Computed values

[PET-OMat-S (machine-learned potential)] monoclinic Pt4GeSi3 [#6], under uniaxial strain of +1.2% in the [100] direction: energy relative to the unstrained structure = 0.629 meV per atom, uniaxial stress (tension positive) = 1.050 GPa